First-principles data

Sb4S3SeTe2 (space group Pm), sheet, 1 layer by r²SCAN+D4 (remark: doubtful) → EA 4.4 eV
Hg2ZnTeS2 (space group Imm2), (100) surface, 8.6 Å film by r²SCAN → EA 4.3 eV
tetragonal BaO2 (space group I4/mmm), (001) surface, 6.9 Å film by MS2 → EA 1.7 eV
Sn3Se2Te (space group P-3m1), (11-20) surface, 8.7 Å film by revTPSS → EA 3.8 eV
ordered In<sub>0.5</sub>Ga<sub>0.5</sub>As (space group No. 156), (11-20) slab, film 10.3 angstroms in thickness by PBE → EA 4.0 eV
InGa<sub>2</sub>AsSb<sub>2</sub> (space group No. 156), (11-20) slab, film 8.6 angstroms in thickness by PBE+D4 → EA 3.8 eV
columbite-type tin(IV) oxide, (001) slab, film 7.9 angstroms in thickness by LDA → EA 7.0 eV; vs experiment: SnO2 (P42/mnm): electron affinity 5 eV
Ba2S3 (space group I41md), (110) surface, 6.5 Å film by HSE06 → EA 1.9 eV
KLiZnS<sub>2</sub> (space group No. 119), (100) slab, film 7.8 angstroms in thickness by PBEsol+D3(BJ) → EA 2.8 eV
ordered Si<sub>0.5</sub>Ge<sub>0.5</sub> (space group No. 166), (10-10) slab, H-capped slab of thickness 5.7 Å by r²SCAN → EA 3.3 eV
ZnO (space group F-43m), (110) surface, 4.8 Å film by HSE06@PBE → EA 4.2 eV; vs experiment: ZnO (P63mc): electron affinity 4.4 eV
α-magnesium dihydride (space group No. 136), (001) slab, film 9.0 angstroms in thickness by rev-vdW-DF2 → EA 2.2 eV
SnSi<sub>2</sub>Ge<sub>3</sub> (space group No. 44), (010) slab, H-capped slab of thickness 12.0 Å by HSE06@PBE → EA 3.3 eV
diantimony triselenide, ultrathin sheet by PBE0@PBE → EA 4.5 eV
alpha-aluminum(III) oxide (space group No. 167), (0001) slab, film 4.4 angstroms in thickness by PBEsol → EA 2.2 eV; vs experiment: Al2O3 (amorphous): electron affinity 3 eV
β-GaS (space group P63/mmc), sheet, 4 layers by PBE0@PBE → EA 3.4 eV
GeSi3 (space group R3m), (11-20) surface, 3.9 Å film, hydrogen-capped by PBE → EA 3.0 eV
orthorhombic zinc germanium dinitride, (100) slab, film 5.4 angstroms in thickness by PBEsol → EA 4.1 eV
SiO2 (space group C2221), (110) surface, 4.4 Å film by HSE06@PBE → EA 2.3 eV; vs experiment: SiO2 (phase not stated): electron affinity 0.9 eV
rutile TiO2 (space group P42/mnm), (100) surface, 9.2 Å film by r²SCAN → EA 5.2 eV; vs experiment: TiO2 (rutile, P42/mnm): electron affinity 4 eV (single crystal, derived from Au barrier height, assuming effective mass 9 m0, Au Schottky barrier)
palladium diselenide (space group No. 205), (001) slab, film 6.3 angstroms in thickness by r²SCAN → EA 5.2 eV; vs experiment: PdSe2 (Pbca): electron affinity 4.35 eV (nanostructure, 10.5 nm thick nanosheet)
SnGe2SeTe2 (space group P3m1), (010) surface, 8.5 Å film by r²SCAN → EA 4.0 eV
GaAl4As5 (space group I-4), (100) surface, 4.5 Å film by PBEsol → EA 4.6 eV
CdI2-type hafnium(IV) sulfide, ultrathin sheet, number of layers: 1 by LDA → EA 5.5 eV
β-HgS (space group F-43m), (110) surface, 4.2 Å film by HSE06 → EA 4.0 eV
MgZnO2 (space group R-3m), (11-20) surface, 4.6 Å film by PBE0@PBE → EA 3.5 eV
wurtzite CdSe (space group P63mc), (10-10) surface, 18.6 Å film by HSE06@PBE → EA 4.5 eV; vs experiment: CdSe (hexagonal, P63mc): electron affinity 4.95 eV
ordered Ga<sub>0.5</sub>Al<sub>0.5</sub>P<sub>0.75</sub>As<sub>0.25</sub> (space group No. 8), (010) slab, film 3.9 angstroms in thickness by HSE06@PBE → EA 3.4 eV
molybdic anhydride-II, ultrathin sheet, number of layers: 1 by HSEsol → EA 6.8 eV; vs experiment: MoO3 (Pnma): electron affinity 6.4 eV
CuPt-ordered In<sub>0.5</sub>Al<sub>0.5</sub>P (space group No. 160), (11-20) slab, film 8.1 angstroms in thickness by HSE06@PBE → EA 3.8 eV
AgSbBr<sub>4</sub> (space group No. 10), ultrathin sheet, number of layers: 1 by PBE+D3(BJ) → EA 4.6 eV
InAlO<sub>3</sub> (space group No. 161), (11-20) slab, film 10.4 angstroms in thickness by HSE06@PBE → EA 4.6 eV